Zn-site Al paired with a native O interstitial in IGZO (space group No. 10) (Ga and Zn ordered in rows, charge 0, spin 1/2, about C1 symmetry, nucleus: O with 1 Al at 1.82 Å, 1 Ga at 1.82 Å, 1 O at 2.05 Å and 1 Zn at 2.24 Å, part of the defect, 2.05 Å from the atom with the most spin) was studied in HSE06 (remark: this charge is never the stable one), where its isotropic part of the ¹⁷O hyperfine tensor equals -83.2 MHz, its ¹⁷O axial hyperfine parameter b with A∥ = a + 2b equals -71.0 MHz, its local spin population from Voronoi analysis equals 0.427 electrons, its net s-electron spin within the atom's projector augmented-wave sphere equals 0.013 electrons and its net p-electron spin within the atom's projector augmented-wave sphere equals 0.369 electrons. Within r²SCAN+rVV10, the etch step (*N)2SiF2 + HF(g) → (*N)SiF3 + *NH (HF breaking the Si-N back bond; once the site has reacted with 1 HF; the site also has a dative bond to *NH) on a-Si3N4 surface model with 4.3 NH2 sites and 4.3 NH sites per nm² (at the Si that starts bonded to F at 1.64, F at 1.68, N at 1.86, N at 1.96 and N at 1.97 Å, whose 1.86 Å bond breaks, 1.16 nm² cell) (remark: its edge-sharing tetrahedra may be unusually reactive; one patch of a glass that a learned potential made; one site of one small amorphous model; the surface is metastable, as it has a lower form) is found to have an equilibrium length of the product's new Si-F bond of 1.65 angstrom and an equilibrium length of the product's new N-H bond of 1.02 angstrom.